{"compound": "Li5Fe2O8", "space_group": "P2", "method": "r²SCAN+U", "theoretical energy gap [eV]": 0.43}
{"compound": "TaNbB2O8", "space_group": "I-4m2", "method": "HSE06", "theoretical energy gap [eV]": 4.56}
{"compound": "SrLaCuH6", "space_group": "Cm", "method": "r²SCANh", "theoretical energy gap [eV]": 0.84}
{"compound": "Ba9In4", "space_group": "I4/m", "method": "r2SCAN", "theoretical energy gap [eV]": 0.00}
{"compound": "ThSbF", "space_group": "P4/nmm", "method": "HSE06", "theoretical energy gap [eV]": 0.00}
{"compound": "SrI2", "space_group": "C2/m", "method": "r²SCAN+rVV10", "theoretical energy gap [eV]": 4.44}
{"compound": "NaPbSbTe3", "space_group": "Cm", "method": "HSE06", "theoretical energy gap [eV]": 0.90}
{"compound": "YOsGa2", "space_group": "P6_3/mmc", "method": "r2SCAN", "theoretical energy gap [eV]": 0.00}
{"compound": "MoMnP", "space_group": "Pnma", "method": "r2SCAN", "theoretical energy gap [eV]": 0.00}
{"compound": "NaLiBi2O4", "space_group": "C2", "method": "HSE06", "theoretical energy gap [eV]": 2.34}
{"compound": "Pb3Bi", "space_group": "P-6m2", "method": "r2SCAN", "theoretical energy gap [eV]": 0.00}
{"compound": "CsCaAu3Bi2", "space_group": "P-3m1", "method": "r²SCAN+rVV10", "theoretical energy gap [eV]": 0.28}
{"compound": "SrCaHf2O6", "space_group": "R3", "method": "PBE0", "theoretical energy gap [eV]": 7.17}
{"compound": "HfONH", "space_group": "P-42_1m", "method": "HSE06", "theoretical energy gap [eV]": 4.67}
{"compound": "Li2MgAl", "space_group": "Fm-3m", "method": "PBE", "theoretical energy gap [eV]": 0.00}
{"compound": "GdPtCu3Be", "space_group": "P-6m2", "method": "r2SCAN", "theoretical energy gap [eV]": 0.00}